{"formula": "amorphous SiO2 with 4.1 OH per nm²", "case": "reaction Mo(CO)6 → Mo(CO)5* + CO at a full inhibitor layer of bis(dimethylamino)dimethylsilane (bound by SiMe2(NMe2)2 + H* → SiC4H12N* + C2H7N; 2.1 per nm²), 1.45 nm² cell, gas at 10 Pa", "xc": "transition-state theory on ωB97M-V//r²SCAN+rVV10", "remark": "not checked against measurements; one patch of a glass that a learned potential made; the slab has a lower form; with estimated vibrations", "log10 of the site-normalised net rate (s⁻¹) at 150 °C, parallel reactions not considered": -10.6, "log10 of the site-normalised net rate (s⁻¹) at 250 °C, parallel reactions not considered": -8.6, "log10 of the site-normalised net rate (s⁻¹) at 350 °C, parallel reactions not considered": -7.2}
{"formula": "a-Si3N4 surface bearing 4.3 NH2 groups and 4.3 NH groups per nm²", "case": "reaction N-H* + Ru(EtCp)2 → N-Ru(EtCp)* + EtCpH (Ru(EtCp)2 = bis(ethylcyclopentadienyl)ruthenium) at a full inhibitor layer of 1,2,4-triazole (bound by triazole + NH2* → C2H2N3* + NH3; 3.4 per nm²), less one molecule per cell,, 1.16 nm² cell, gas at 10 Pa", "xc": "transition-state theory on ωB97M-V//r²SCAN+rVV10", "remark": "not checked against measurements; its edge-sharing tetrahedra may be unusually reactive; one patch of a glass that a learned potential made; the slab has a lower form; with estimated vibrations", "log10 of the site-normalised net rate (s⁻¹) at 150 °C, parallel reactions not considered": -28.3, "log10 of the site-normalised net rate (s⁻¹) at 250 °C, parallel reactions not considered": -22.8, "log10 of the site-normalised net rate (s⁻¹) at 350 °C, parallel reactions not considered": -19.3}